[scalar-relativistic r²SCAN] single gas-phase pair of neutral Cu and Zr atoms, lowest electronic state found, head-on collision, vs. center-of-mass energy (remark: not checked against measurements): distance of closest approach r0 at E = 1000 eV = 0.603 Å, distance of closest approach r0 at E = 3000 eV = 0.4229 Å
[r²SCAN] am-InGaZnO4, O atom (bonded to 2 In and 1 Ga; 1.55 Å from the defect) at interstitial H (charge +1; as a hydroxyl; nearest metals In at 2.5 Å, Ga at 2.5 Å, Zn at 2.5 Å, In at 2.5 Å and In at 3.0 Å) (remark: such values missed their lab check; a learned potential made the glass): ¹⁷O C_Q = -2.47 MHz, EFG asymmetry parameter η = 0.60
[transition-state theory on HSE06-D3(BJ)//r²SCAN+rVV10] amorphous Al2O3 surface with an OH density of 7.2 nm⁻², reaction O-H* + Ru(cymene)(chd) → O-Ru(chd)(cymene·H)* (Ru(cymene)(chd) = (1,3-cyclohexadiene)(p-cymene)ruthenium), 1.11 nm² supercell, gas pressure 10 Pa (remark: r2SCAN+rVV10 missed its lab check on sticking probabilities; a lower path may exist; an approximate top, which may be no true saddle; crowded by its periodic images; includes a surface proton's move; one patch of a glass that a learned potential made; the slab has a lower form): log10 k_fwd (k_fwd in s⁻¹, adsorbed reactant) at 250 °C = -9.8
[LDA] P42/nmc tetragonal HfO2:(V,N), V on 12.5% of cation sites, N on 6.25% of anion sites, σ = 0, single SQS configuration, Hf28V4O60N4 (remark: not checked against measurements; the tetragonal cell is distorted, and is tetragonal only on average): shortest axis of the pseudocubic unit cell = 4.985 Å, pseudocubic lattice parameter bpc, with apc ≤ bpc ≤ cpc = 4.986 Å, largest of the three pseudocubic cell lengths = 5.162 Å